DFT results

The reaction Ru(tmm)(CO)3 → Ru(tmm)(CO)2* + CO (Ru(tmm)(CO)3 = tricarbonyl(trimethylenemethane)ruthenium) at a full inhibitor layer of butyltrihydroxysilane (bound by Si(nBu)(OH)3 + H* → SiC4H11O2* + H2O; 2.8 per nm²), less one molecule per cell, on amorphous SiO2 surface with an OH density of 4.1 nm⁻² (1.45 nm² of surface per supercell) was studied in r²SCAN+rVV10 (remark: one patch of a glass that a learned potential made; the slab has a lower form), where its reacting Ru–O bond distance at the saddle point equals 2.83 Å and its reacting Ru–C bond distance at the saddle point equals 3.11 Å.